Computed values

formula & case & theory & remark & product-state bond length of the newly formed Sn–S bond [Å] \\
\hline
rutile SnO2(110), hydroxylated with 4.7 terminal OH/nm² and 4.7 bridging OH/nm² & reaction OH* + H2S → SH* + H2O (surface group's replacement), 1.29 nm² cell & r2SCAN+rVV10 & sensitive to the slab's thickness & 2.47 \\